Simulation summary

Within r2SCAN+U, the NiZnP$_4$O$_{12}$(11$\bar{1}$) surface (space group C2/c) (a half layer of O termination above Zn (out of ZnO), O, PO, O, O, O, PO, P (out of PO) and O, from the bulk band edges) is found to have an electron affinity of 4.52 eV.